DFT results

DFT-LDA gives InAlO3 [R3c] (uniaxial strain ε = -4.5% along [11-20]) an energy relative to the unstrained structure of 19.73 meV/atom and an axial stress under uniaxial loading (tensile positive) of -13.82 GPa. MACE-MPA-0 (machine-learned potential) gives MoRe2O9 [P4/mmm] (-3% strain along the [110] axis, no transverse cell relaxation) an energy relative to the unstrained structure of 14.46 meV/atom and an axial stress under uniaxial loading (tensile positive) of -11.55 GPa. PET-OMat-S+D3(BJ) (machine-learned potential) predicts that ordered GaSe0.75S0.25 [P3m1] (uniaxial strain ε = +2% along [1-100]) has an energy relative to the unstrained structure of 2.460 meV/atom and an axial stress under uniaxial loading (tensile positive) of 1.663 GPa. DFT-LDA gives GeSnSSe [R3m] (+2% biaxial strain in the (0001) plane) an energy relative to the unstrained structure of 5.314 meV/atom and a mean in-plane stress σ_∥ (positive = tensile) of 1.891 GPa. GGA-PBEsol predicts that SnPb4Te5 [C2/m] ((100)-plane biaxial strain: +0.5%) has an energy relative to the unstrained structure of 0.336 meV/atom and a mean in-plane stress σ_∥ (positive = tensile) of 0.348 GPa. r²SCAN gives TiWO5 [Pmn21] (+6.75% shear strain between [010] and [001]) an energy relative to the unstrained structure of 11.21 meV/atom and a shear stress of 4.005 GPa. MACE-MPA-0 (machine-learned potential) predicts that Ga6PNAs3Sb [Cm] (+0.5% biaxial strain in the (010) plane) has an energy relative to the unstrained structure of 0.436 meV/atom and a mean in-plane stress σ_∥ (positive = tensile) of 0.622 GPa. GGA-PBE predicts that cubic potassium metatantalate ((001)-plane biaxial strain: +1%) has an energy relative to the unstrained structure of 3.389 meV/atom and a mean in-plane stress σ_∥ (positive = tensile) of 4.375 GPa. GGA-PBEsol predicts that a sheet of ordered W0.5Mo0.5O3 (+1.6% in-plane biaxial strain) (remark: doubtful) has an energy relative to the unstrained structure of 7.888 meV/atom. GGA-PBE gives AgRbGeF6 [P3m1] (+1.6% strain along the [0001] axis, no transverse cell relaxation) an energy relative to the unstrained structure of -0.240 meV/atom and an axial stress under uniaxial loading (tensile positive) of 0.248 GPa. GFN1-xTB (tight binding) predicts that ordered Si0.5Ge0.5 [Cm] (+1.6% equibiaxial strain in (010), other strain components zero) has an energy relative to the unstrained structure of 6.406 meV/atom and a mean in-plane stress σ_∥ (positive = tensile) of 2.652 GPa. r²SCAN gives NiSiN2 [P3m1] (strained +4.5% in shear between [11-20] and [0001]) (remark: doubtful: it includes the strain energy of another functional's geometry) an energy relative to the unstrained structure of 3.957 meV/atom. PET-MAD-S 1.6 (machine-learned potential) predicts that ordered In0.25Al0.75P0.5As0.5 [R3m] ((0001)-plane biaxial strain: -0.75%) has an energy relative to the unstrained structure of 1.240 meV/atom and a mean in-plane stress σ_∥ (positive = tensile) of -1.176 GPa. GGA-PBE predicts that ordered CsAuI1.5Cl1.5 [Fmm2] (uniaxial strain ε = -2.4% along [001]) (remark: doubtful) has an energy relative to the unstrained structure of 1.183 meV/atom. MACE-MPA-0 (machine-learned potential) gives SnAuIn3 [Cm] (uniaxial strain ε = -1% along [010]) (remark: doubtful: it relaxed to a cell whose proportions differ from the given one's by over 8%) an energy relative to the unstrained structure of 0.090 meV/atom and an axial stress under uniaxial loading (tensile positive) of -0.099 GPa. MACE-MPA-0 (machine-learned potential) gives MoW2Ta2 [Fmm2] (uniaxial strain ε = -0.8% along [001]) an energy relative to the unstrained structure of 0.862 meV/atom and an axial stress under uniaxial loading (tensile positive) of -2.054 GPa. LCBOP (force field) gives C (carbon) [Fd-3m] (uniaxial strain ε = -2% along [001]) an energy relative to the unstrained structure of 7.478 meV/atom and an axial stress under uniaxial loading (tensile positive) of -21.04 GPa. PET-MAD-S 1.6 (machine-learned potential) predicts that a sheet of HfPtS4 (+0.5% biaxial strain in its plane) has an energy relative to the unstrained structure of 0.436 meV/atom and an avg. in-plane σ_2D (tension > 0) of 0.378 N/m. GGA-PBE gives rutile tin(IV) oxide [P42/mnm] ((001)-plane biaxial strain: +2%) an energy relative to the unstrained structure of 7.283 meV/atom and a mean in-plane stress σ_∥ (positive = tensile) of 4.831 GPa. optB88-vdW predicts that ordered Hf0.5Ti0.5S2 [P-3m1] (uniaxial strain ε = -1.2% along [0001]) has an energy relative to the unstrained structure of 0.475 meV/atom and an axial stress under uniaxial loading (tensile positive) of -0.583 GPa. revPBE predicts that cuprite (red copper oxide) (strained +2.25% in shear between [001] and [110]) has an energy relative to the unstrained structure of 0.224 meV/atom and a shear stress of 0.103 GPa. DFT-LDA predicts that CuAu-I ordered In0.5Ga0.5As ((001)-plane biaxial strain: +0.8%) has an energy relative to the unstrained structure of 0.933 meV/atom and a mean in-plane stress σ_∥ (positive = tensile) of 0.743 GPa. PET-OMat-S (machine-learned potential) predicts that TiCrCN [P4/mmm] (-3% strain along the [100] axis, no transverse cell relaxation) (remark: not the ground state) has an energy relative to the unstrained structure of 9.238 meV/atom and an axial stress under uniaxial loading (tensile positive) of -10.91 GPa. PET-OMAD-S (machine-learned potential) predicts that GaCuPCl [I212121] ((001)-plane biaxial strain: -1.5%) has an energy relative to the unstrained structure of 2.320 meV/atom and a mean in-plane stress σ_∥ (positive = tensile) of -1.161 GPa.